Calculated properties

## Rh3Cu(100) surface [I4/mmm], 9.3 Å film
PET-OMat-S (machine-learned potential) results
surface energy per unit area: 2.08 J m-2